At the RPBE level, a single Mn adatom on Ni(111) under 1.5% of biaxial compression shows a shortest distance to an Ni atom at the most stable adsorption site of 2.41 Å, a perpendicular height over the clean surface's highest atom, in the most favorable site of 1.92 Å, a Bader charge at the most stable site of 0.54 e, an abs(m<sub>s</sub>) of the adatom from Hirshfeld partitioning, lowest-energy adsorption site of 4.38 μB and an energy in the hcp hollow less that in the fcc hollow of -0.018 eV.